Computed values

crystal	symmetry	theory	result
Rh-Ir compound RhIr	#141	r2SCAN	interband ε2 (3 eV) 16; interband ε2 (5 eV) 4.0
PdIrTe3	Cmc21	r2SCAN	interband ε2 (0.5 eV) 47; interband ε2 (0.75 eV) 34; interband ε2 (1 eV) 28; interband ε2 (1.25 eV) 24; interband ε2 (1.5 eV) 18; interband ε2 (2 eV) 15
Sc-Mn-Ni compound Sc2MnNi9	#123	r2SCAN	interband ε2 (0.5 eV) 40; interband ε2 (0.75 eV) 37; interband ε2 (1 eV) 40; interband ε2 (1.25 eV) 37; interband ε2 (1.5 eV) 26; interband ε2 (2 eV) 31
Pd-Pt-Au compound Pd2Pt2Au3	#12	r2SCAN	interband ε2 (0.5 eV) 127; interband ε2 (0.75 eV) 68; interband ε2 (1 eV) 46; interband ε2 (1.25 eV) 35; interband ε2 (1.5 eV) 26; interband ε2 (2 eV) 18
Ba3MgIn	Cmcm	r2SCAN	interband ε2 (3 eV) 4.9; interband ε2 (5 eV) 2.2
Pt-Cu-Zn-Al compound Pt4CuZnAl2	#166	r2SCAN	interband ε2 (0.5 eV) 41; interband ε2 (0.75 eV) 19; interband ε2 (1 eV) 9.0; interband ε2 (1.25 eV) 7.6; interband ε2 (1.5 eV) 8.5; interband ε2 (2 eV) 9.3
Mg-Rh-Ag compound Mg8RhAg2	#71	r2SCAN	interband ε2 (3 eV) 9.7; interband ε2 (5 eV) 2.5
manganese tungsten germanide Mn2WGe	#139	r2SCAN	interband ε2 (0.5 eV) 58; interband ε2 (0.75 eV) 47; interband ε2 (1 eV) 47; interband ε2 (1.25 eV) 41; interband ε2 (1.5 eV) 31; interband ε2 (2 eV) 28
lanthanum yttrium niobium nitride La3Y2NbN6	#12	r2SCAN	interband ε2 (0.5 eV) 24; interband ε2 (0.75 eV) 8.4; interband ε2 (1 eV) 4.1; interband ε2 (1.25 eV) 2.6; interband ε2 (1.5 eV) 1.7; interband ε2 (2 eV) 1.6
Zr-Pd-Bi compound Zr2Pd9Bi	#123	r2SCAN	interband ε2 (3 eV) 16; interband ε2 (5 eV) 8.0
Sc-Ir-Pd-Sn compound Sc2IrPd3Sn4	#115	r2SCAN	interband ε2 (3 eV) 9.7; interband ε2 (5 eV) 7.0
Sc-Zr-Ga compound Sc2ZrGa6	#191	r2SCAN	interband ε2 (3 eV) 21; interband ε2 (5 eV) 12
Ca-Y-Ni-Ga compound CaY2Ni4Ga2	#12	r2SCAN	interband ε2 (0.5 eV) 89; interband ε2 (0.75 eV) 50; interband ε2 (1 eV) 33; interband ε2 (1.25 eV) 25; interband ε2 (1.5 eV) 18; interband ε2 (2 eV) 14
Ta-Mo-Ir-Pt compound TaMoIrPt	#47	r2SCAN	interband ε2 (0.5 eV) 39; interband ε2 (0.75 eV) 28; interband ε2 (1 eV) 26; interband ε2 (1.25 eV) 24; interband ε2 (1.5 eV) 29; interband ε2 (2 eV) 32
Zr10Si3Sb3	#189	r2SCAN	interband ε2 (3 eV) 12; interband ε2 (5 eV) 11
barium neptunium ruthenium oxide Ba2NpRuO6	#225	r²SCAN+U	interband ε2 (3 eV) 0.72; interband ε2 (5 eV) 4.5
Ca-Zn-Al compound Ca2ZnAl7	#115	r2SCAN	interband ε2 (0.5 eV) 36; interband ε2 (0.75 eV) 30; interband ε2 (1 eV) 23; interband ε2 (1.25 eV) 22; interband ε2 (1.5 eV) 22; interband ε2 (2 eV) 36
Cr-Ir-Zn compound Cr2Ir3Zn	#123	r2SCAN	interband ε2 (3 eV) 25; interband ε2 (5 eV) 7.5
Mg-Rh-Bi compound Mg8RhBi2	#12	r2SCAN	interband ε2 (0.5 eV) 24; interband ε2 (0.75 eV) 29; interband ε2 (1 eV) 27; interband ε2 (1.25 eV) 25; interband ε2 (1.5 eV) 23; interband ε2 (2 eV) 26
Ca-Pd-Ag compound Ca3PdAg2	#123	r2SCAN	interband ε2 (0.5 eV) 32; interband ε2 (0.75 eV) 16; interband ε2 (1 eV) 28; interband ε2 (1.25 eV) 22; interband ε2 (1.5 eV) 14; interband ε2 (2 eV) 6.8
Ca-Ag-Ga compound CaAgGa2	#63	r2SCAN	interband ε2 (3 eV) 12; interband ε2 (5 eV) 5.1
Ba-Hf-Ir compound BaHfIr	#129	r2SCAN	interband ε2 (3 eV) 6.6; interband ε2 (5 eV) 6.2
erbium copper silicide ErCuSi	#194	r2SCAN	interband ε2 (3 eV) 7.2; interband ε2 (5 eV) 11
In2Se3	R-3c	r²SCAN+rVV10	interband ε2 (0.5 eV) 1.2; interband ε2 (0.75 eV) 1.4; interband ε2 (1 eV) 1.7; interband ε2 (1.25 eV) 2.0; interband ε2 (1.5 eV) 2.1; interband ε2 (2 eV) 2.4